| compound | case | theory | remark | initial-state contribution to the S 2p3/2 XPS shift relative to S bonded to O and 2 Cl in the isolated SOCl2 molecule [eV] |
|---|---|---|---|---|
| bare monoclinic HfO2(-111) | S atom (in ClOS; bonded to O and Cl, and to O of the surface) of reacted SOCl2 (split into ClOS (on Hf and O) and Cl (on Hf)), coverage 0.76 per nm² | r2SCAN ΔSCF on r2SCAN+rVV10 geometries | not checked against measurements; other products may be lower | 0.24 |